{"formula": "gas-phase ion-pair formation e⁻ + Sb(NMe2)2 → Sb(NMe2)⁺ + NMe2⁻ + e⁻", "xc": "B2GP-PLYP-D3(BJ)//ωB97X-D3(BJ)", "remark": "not checked against measurements; spin-contaminated", "thermochemical reaction threshold ΔE(0 K) [eV]": 8.48}
{"formula": "electron-impact ion-pair formation from gas-phase GeHF2 giving GeF2⁺ and H⁻", "xc": "ωB97M-V//ωB97X-D3(BJ)", "remark": "not checked against measurements", "thermochemical reaction threshold ΔE(0 K) [eV]": 11.70}
{"formula": "gas-phase dissociative ionization e⁻ + AlH(OtBu) → AlH⁺ + OtBu + 2 e⁻", "xc": "CCSD(T)//ωB97X-D3(BJ)", "remark": "not checked against measurements", "thermochemical reaction threshold ΔE(0 K) [eV]": 11.82}
{"formula": "gas-phase dissociative electron attachment e⁻ + WF5(SMe) → WF5⁻ + SMe", "xc": "ωB97M-V//ωB97X-D3(BJ)", "remark": "not checked against measurements; far from the other functionals", "thermochemical reaction threshold ΔE(0 K) [eV]": -0.22}
{"formula": "the gas-phase dissociative electron attachment e⁻ + Se(NH2)(OiPr) → Se(NH2)⁻ + OiPr", "xc": "CCSD(T)//ωB97X-D3(BJ)", "remark": "not checked against measurements", "thermochemical reaction threshold ΔE(0 K) [eV]": 1.00}
{"formula": "the gas-phase dissociative ionization e⁻ + Ti(OMe)4(OH2) → Ti(OMe)3(OH2) + OCH3⁺ (rearranged) + 2 e⁻", "xc": "PBE0-D3(BJ)//ωB97X-D3(BJ)", "remark": "not checked against measurements", "thermochemical reaction threshold ΔE(0 K) [eV]": 11.09}
{"formula": "the gas-phase ion-pair formation e⁻ + Ru(CO)4(thf) → Ru(CO)3(thf)⁻ + CO⁺ + e⁻", "case": "thf: tetrahydrofuran", "xc": "PBE0-D3(BJ)//ωB97X-D3(BJ)", "remark": "not checked against measurements", "thermochemical reaction threshold ΔE(0 K) [eV]": 14.36}
{"formula": "the gas-phase ion-pair formation e⁻ + AlMe2(CF3) → AlMe2⁺ + CF3⁻ + e⁻", "xc": "B2GP-PLYP-D3(BJ)//ωB97X-D3(BJ)", "remark": "not checked against measurements", "thermochemical reaction threshold ΔE(0 K) [eV]": 7.93}
{"formula": "the gas-phase dissociative ionization e⁻ + InCl2(OMe) → InCl(OMe)⁺ + Cl + 2 e⁻", "xc": "r2SCAN-D4//ωB97X-D3(BJ)", "remark": "not checked against measurements", "thermochemical reaction threshold ΔE(0 K) [eV]": 11.49}
{"formula": "RuCl2(CO)⁻ + CO⁺ ion-pair channel of gas-phase RuCl2(CO)2 under electron impact", "xc": "B2GP-PLYP-D3(BJ)//ωB97X-D3(BJ)", "remark": "not checked against measurements", "thermochemical reaction threshold ΔE(0 K) [eV]": 12.49}
{"formula": "the gas-phase dissociative ionization e⁻ + Co(CO)2(NO)(CNMe) → Co(CO)2(NO)⁺ + CNMe + 2 e⁻", "case": "CNMe: methyl isocyanide", "xc": "B2GP-PLYP-D3(BJ)//ωB97X-D3(BJ)", "remark": "not checked against measurements", "thermochemical reaction threshold ΔE(0 K) [eV]": 9.11}
{"formula": "gas-phase dissociative ionization e⁻ + GaMe(OH2) → GaMe⁺ + H2O + 2 e⁻", "xc": "PBE0-D3(BJ)//ωB97X-D3(BJ)", "remark": "not checked against measurements", "thermochemical reaction threshold ΔE(0 K) [eV]": 7.92}